Simulation summary

YCl3···Si2Cl6 precursor complex on the gas-phase silylation pathway to Y(SiCl3)Cl2 + SiCl4, spin-zero state by ωB97M-V//ωB97X-D3(BJ) (remark: not checked against measurements) -> enthalpy at 298 K relative to the separated reactants -61.9 kJ/mol
MgO (magnesia), nitrogen-gallium pair (N(O)–Ga(Mg)), most stable configuration of each charge state by HSE06 hybrid DFT (remark: not checked against measurements) -> relaxation volume (charge 0) 1.8 Å³, slope of the formation energy with tensile biaxial strain in the (001) plane (charge 0, minimum over orientations) -46 meV/%, slope of the formation energy with tensile biaxial strain in the (001) plane (charge 0, maximum over orientations) -15 meV/%, slope of the formation energy with tensile strain under uniaxial stress along [110] (charge 0, minimum over orientations) -22 meV/%, slope of the formation energy with tensile strain under uniaxial stress along [110] (charge 0, maximum over orientations) -7 meV/%
second transition state in the aqueous oxidation of the Ge-Ge bond of GeH2(OH)-GeH3 (a cluster model of germanium) by H2O2 with HF, 3 further explicit waters, etchant at 1 mol/L, its parts already together, multistep oxidation; at this point: Ge-F forms, Ge-O forms, Ge-Ge breaks, O-O breaks and H transfer by B3LYP-D4/C-PCM -> Ge-Ge distance (bond to the leaving group) 2.571 Å, magnitude of the imaginary frequency 645 cm-1
tetragonal Ru2Al3 [I4/mmm], vacancy-assisted platinum migration, Pt substituting for Al together with an Al vacancy as the initial state, whose lowest-energy solute-vacancy complex places Pt on an Ru site by optB86b-vdW on r2SCAN geometries (remark: not checked against measurements; an upper bound; activation energies built on it missed their lab check) -> migration barrier (within the (001) plane) 1.35 eV, upper bound on the migration barrier (in all three dimensions) 2.76 eV, top of the highest hop in which the guest moves (above the lowest guest-vacancy pair) 0.50 eV
clean (10-10) surface of β-Si3N4, surface N atom (bonded to 2 Si, and to C of the adsorbate; level with the adsorbate-free surface's top heavy atom; one of 2 alike) beside intact adsorbed CO, adsorbed at a surface density of 0.76 × 10¹⁴ per cm² by r2SCAN+rVV10 (remark: a bond of the surface opens) -> shortest bond length N-Si 1.71 Å, longest bond length N-Si 1.76 Å, bond length N-C (to the adsorbate) 1.44 Å
tetragonal CuAl2 (copper dialuminide) [I4/mcm], unsupported (100) film with a thickness of 1.1 nm, made, 11 atomic planes, both surfaces truncated at the Al plane 1.09 Å above the next Al plane, ordered array of 3.5 Cl adatoms per nm² on the upper surface, current in the [010] direction at 300 K by r2SCAN meta-GGA (remark: not checked against measurements; partly reconstructed from the ideal cut) -> ballistic conductance per width (Fermi level shifted by -0.2 eV) 9.51 G₀/nm, ballistic conductance per width (Fermi level shifted by -0.1 eV) 10.1 G₀/nm, ballistic conductance per width (Fermi level shifted by +0.1 eV) 9.25 G₀/nm, ballistic conductance per width (Fermi level shifted by +0.2 eV) 9.67 G₀/nm
hydroxylated monoclinic HfO2(-111), with 2.3 terminal OH and 2.3 bridging OH per nm², loss peak (mostly the O-H stretch of OH bonded to Hf) in the infrared difference spectrum (after less before, reacting groups only, field normal to the surface, 20 cm-1 line width) of the step O-H* + GaEt3 → O-GaEt2* + C2H6, 1.3 nm² cell by r2SCAN+rVV10 (remark: not checked against measurements; the product may have lower forms) -> infrared intensity lost (per cell, as that of one line of the same height) 13 km/mol
Ir_i in amorphous MgSiO3, charge +3 e, most stable site in each amorphous cell, cell-averaged by r2SCAN meta-GGA (remark: this method missed its lab check; a learned potential made the glass) -> distance from Ir to its nearest atom 2.00 Å
N-on-O substitution close to the Al2O3/Al0.25Ga0.75N(0001) heterointerface, 1.0 Å into the amorphous Al2O3 from interface 1, the Ga face, (0001), of Al0.25Ga0.75N against Al2O3, at a site bonded to 2 Al + 1 Ga, Fermi level at the VBM of Al0.25Ga0.75N, against N2 molecules and O2 molecules by HISS (remark: one site in one model; the defect moves or rebonds away from this site; not converged with the cell's size; not checked against measurements) -> formation energy (charge +5) -0.42 eV
reaction ZrCp2Cl2* + SiI3* → ZrCp2Cl* + SiClI3* on Si-terminated ZrSi2(021) (axes c < a < b) by RPBE//rev-vdW-DF2 (remark: this method puts whole depositions too far uphill) -> reaction energy (each species adsorbed separately) 0.99 eV
oxidation by aqueous H2O2 plus HCl of the Si-Si back bond of Si(OH)2-Si on an edge of an H-capped Si10 cluster ((100) model), 3 extra waters included explicitly, relative to the preassociated etchant at 1 M, multistep oxidation path by ωB97M-V/C-PCM//B3LYP-D4 (remark: this method missed its lab check) -> Gibbs energy barrier at 25 °C (largest rise from the reactants or any minimum reached first) 95.7 kJ/mol, log10 of the Eyring rate per bond in s⁻¹ (25 °C, 1 mol/L of preassociated etchant) -4.0
non-crystalline Ga-Zn oxide of metal composition Ga:Zn = 2:1, Ga atom (neighbours O at 1.90, 1.91, 1.94, 1.94 and 1.94 Å; nearest metal Ga at 2.88 Å; 2.41 Å from the defect) at interstitial H (charge +1; as a hydroxyl; nearest metals Zn at 2.3 Å, Ga at 2.4 Å, Ga at 2.9 Å, Zn at 3.0 Å and Ga at 3.1 Å) by r2SCAN meta-GGA (remark: not checked against measurements; a learned potential made the glass; includes a lasting rearrangement of the glass; without the cell's charged background, about 0.2 eV higher per unit of positive charge; with the core hole its sign may differ) -> initial-state Ga 1s binding-energy shift (relative to its element's mean in the defect-free film) 0.09 eV, initial-state Ga 1s binding-energy shift (relative to the same atom without the defect) 0.28 eV